Simulation summary

Compound & Symmetry & Case & Theory & Result \\
\hline
Y$_2$GeSiO$_7$ & Cm & -0.5% (010) biaxial strain & GGA-PBE & energy relative to the unstrained cell 0.486 meV/atom; mean in-plane stress, positive in tension -0.988 GPa \\
Zn$_7$S$_4$Se$_3$ & R3m & +1.5% (0001) biaxial strain & GGA-PBEsol & energy relative to the unstrained cell 3.758 meV/atom; mean in-plane stress, positive in tension 2.080 GPa \\
Fe$_3$Co$_4$ & R$\bar{3}$m & +0.8% uniaxial deformation along [11$\bar{2}$0] & MEAM (force field) & energy relative to the unstrained cell 0.533 meV/atom; uniaxial stress, positive in tension 1.835 GPa \\
In4P3Sb & Amm2 & +2.4% uniaxial strain along [010] & SevenNet-0 (machine-learned potential) & energy relative to the unstrained cell 2.259 meV/atom; uniaxial stress, positive in tension 1.027 GPa \\
Sn$_2$SSe & Pmm2 & uniaxial ε_[010] = -1.5%, ε$_⊥$ = 0 & GGA-PBE & energy relative to the unstrained cell 2.424 meV/atom; uniaxial stress, positive in tension -1.994 GPa \\
smithsonite (ZnCO$_3$) & R$\bar{3}$c & +1.5% uniaxial deformation along [1$\bar{1}$00] & LDA & energy relative to the unstrained cell 1.256 meV/atom; uniaxial stress, positive in tension 2.988 GPa \\
ScGa$_2$AlN$_4$ & P$\bar{4}$2m & -1% (001) biaxial strain & PET-OMAD-S (machine-learned potential) & energy relative to the unstrained cell 1.595 meV/atom; mean in-plane stress, positive in tension -2.215 GPa \\
GaAl3P2As2 & Pm & -1% biaxial strain in the (001) plane & PET-OMat-S (machine-learned potential) & energy relative to the unstrained cell 2.146 meV/atom; mean in-plane stress, positive in tension -1.567 GPa \\